Within rSCAN, SnGe (Iba2) (remark: doubtful: it includes the strain energy of another functional's geometry) is found to have a mixing enthalpy (reference states: Sn and Ge, both in space group Ia-3) of 26.90 meV atom⁻¹.
SnGe3 (Cc) was studied in PBE (remark: doubtful: it includes the strain energy of another functional's geometry), where its mixing enthalpy (reference states: Sn and Ge, both in space group Ia-3) equals 12.79 meV atom⁻¹.